When tetragonal CdBeS₂ [P4̄m2] (absolute temperature 600 K) is calculated with DFT-r2SCAN, the κ_lat (a axis) is 6.5 W/mK, the lattice thermal conductivity κl in the b direction is 6.5 W/mK and the lattice thermal conductivity κl in the c direction is 4.6 W/mK.
We ran r2SCAN+U on rhombohedral SrMn(SeO₄)₂ [R3̄] (absolute temperature 300 K) and found that its κ_lat (a axis) is 1.0 W/mK, its lattice thermal conductivity κl in the b direction is 1.0 W/mK and its lattice thermal conductivity κl in the c direction is 1.0 W/mK.